- Ca6Sn2O in P-3m1, (10-11) surface, 12.3 Å film: HISS computed energy gap 0.00 eV
- YSi2 in P6/mmm, (10-11) surface, 7.8 Å film: HISS computed energy gap 0.00 eV; vs lab value: bulk YSi2 (phase not stated): band gap = 0 eV (metallic, no gap)
- BiIn₃Te₆ in P2₁/m, isolated sheet, 1 monolayer: rVV10 computed energy gap 0.00 eV
- In₂La₆N, slab model of the (111) surface, ~12 Å thick, indexed on the ordered crystal's axes, outermost In replaced by Ga: HSE03 computed energy gap 0.00 eV
- AgCl₅FTe in I4mm: DFT-r2SCAN computed energy gap 0.00 eV
- Cs₂I₃K (11-20) surface in P-3m1, 7.9 Å thick film: EV93 computed energy gap 3.04 eV
- HfS₄Sb in C2/m, isolated sheet, number of layers: 2: HSE06+D3(BJ) computed energy gap 0.00 eV
- InPd₄Y₅ (110) surface in P4/mmm, 9.9 Å thick film: HSE12s computed energy gap 0.00 eV